Simulation summary

| formula | symmetry | system | functional | average DOS within approximately ±0.2 eV of the Fermi level [states/eV per atom] |
|---|---|---|---|---|
| monoclinic LaTiFe$_{4}$Si$_{4}$ | C2/m, No. 12 | uniaxial strain ∥ [010]: +3%, transverse dimensions constant | BLYP | 0.867 |